Simulation summary

## diamond cubic Si (Fd-3m), Fe on Si's site, charge -1, spin 5/2, about Td symmetry, nucleus: Si with 3 Si at 2.34 Å and 1 Fe at 2.39 Å, 2.39 Å from the atom with the most spin, mean of 4 alike
HSE06 results
Voronoi atomic spin population ρ: 0.118 electrons
integrated s spin density inside the atomic PAW sphere: 0.004 electrons
p contribution to the site's PAW-sphere spin magnetisation: 0.023 electrons
atomic d spin population ρd (PAW sphere): 0.006 electrons